DFT results

MgCp2 adsorbed on fluorinated α-Al2O3(0001), with 15.3 bridging F per nm², molecular adsorption, coverage 0.73 nm⁻² | r2SCAN+rVV10 | shortest nonbonded distance from H of the adsorbed species to F of the substrate surface 2.55 Å